First-principles data

Calculations on the dissociative (e,2e) reaction of gas-phase ScH₂ leading to neutral ScH and the H⁺ ion with CCSD(T)//ωB97X-D3(BJ) (remark: not checked against measurements; a ground state's spin is unsure) yield a thermochemical onset at 0 K of 16.28 eV. With B2GP-PLYP-D3(BJ)//ωB97X-D3(BJ), we obtain for the gas-phase dissociative ionization e⁻ + dmae → (CH3)2NCH2CHO⁺ + H + 2 e⁻ (parent molecule: 2-dimethylaminoethoxyl radical) (remark: not checked against measurements) a thermochemical onset at 0 K of 8.47 eV. With PBE0-D3(BJ)//ωB97X-D3(BJ), we obtain for the formation of the PH₃⁺/CoCl₂⁻ ion pair in electron collisions with free CoCl₂(PH₃) molecules (remark: not checked against measurements) a thermochemical onset at 0 K of 8.05 eV. Calculations on the gas-phase dissociative electron attachment e⁻ + AlH(NEtMe2) → Al(NEtMe2) + H⁻ with B2GP-PLYP-D3(BJ)//ωB97X-D3(BJ) (remark: not checked against measurements) yield a thermochemical onset at 0 K of 2.52 eV. Calculations on the gas-phase dissociative electron attachment e⁻ + AlMe(OSiMe3) → AlMe + OSiMe3⁻ with B2GP-PLYP-D3(BJ)//ωB97X-D3(BJ) (remark: not checked against measurements) yield a thermochemical onset at 0 K of 1.38 eV. Calculations on the gas-phase dissociative ionization e⁻ + MoO2F2 → MoO2F⁺ + F + 2 e⁻ with ωB97M-V//ωB97X-D3(BJ) (remark: not checked against measurements) yield a thermochemical onset at 0 K of 15.19 eV. Calculations on the gas-phase dissociative ionization e⁻ + Rh(C5Me5)(CO)2 → Rh(C5Me5)(CO) + CO⁺ + 2 e⁻ with ωB97M-V//ωB97X-D3(BJ) (remark: not checked against measurements; a ground state's spin is unsure) yield a thermochemical onset at 0 K of 16.34 eV. Calculations on the dissociative (e,2e) reaction of gas-phase GaCl₂ leading to neutral GaCl and the Cl⁺ ion with CCSD(T)//ωB97X-D3(BJ) (remark: not checked against measurements) yield a thermochemical onset at 0 K of 14.86 eV.